DFT results

| crystal | symmetry | method | result |
|---|---|---|---|
| Mn2CoIr | No. 119 | r²SCAN with spin–orbit coupling | magnetic anisotropy constant 4.24 MJ/m³; magnetic anisotropy energy 0.46 meV per magnetic atom; magnetic anisotropy field 23 T; magnetic hardness parameter 5.08; bound on the energy product 41 kJ/m³ |
| Mn3NiPd4 | No. 69 | r²SCAN with spin–orbit coupling | magnetic anisotropy constant 0.38 MJ/m³; magnetic anisotropy energy 0.068 meV per magnetic atom |
| Fe2Zn | No. 63 | r²SCAN with spin–orbit coupling | magnetic anisotropy constant 0.42 MJ/m³; magnetic anisotropy energy 0.047 meV per magnetic atom; magnetic anisotropy field 0.66 T; magnetic hardness parameter 0.46; bound on the energy product 482 kJ/m³ |
| V2CrAl | No. 123 | r²SCAN with spin–orbit coupling | magnetic anisotropy constant -0.30 MJ/m³; magnetic anisotropy energy -0.035 meV per magnetic atom |